Simulation summary

Calculations on Va$_\text{Ba}^{0}$ in orthorhombic barium metatitanate (30-atom simulation cell, +2.4% equibiaxial strain parallel to (001)) with RPBE (remark: doubtful) yield a total magnetic moment per cell of 1.974 Bohr magnetons and a maximum local spin moment of 0.164 Bohr magnetons. Calculations on Nb$_\text{Sn}$ (site 3 of 4) in ordered SnS$_{1.5}$Se$_{0.5}$ [No. 1] (site fraction 1/8) with DFT (LDA) (remark: doubtful: the moment doesn't fit the electron count, so bands are partly filled on this k-mesh) yield a total magnetic moment per cell of 0.515 Bohr magnetons and a maximum local spin moment of 0.194 Bohr magnetons.